DFT-PBEsol run on ZnHgTe2 [No. 160] finished: average volume per atom = 31 Å^3/atom
DFT-PBE run on Zr2Se3S3, sheet (remark: doubtful) finished: valence band maximum below the vacuum level = 5.1 eV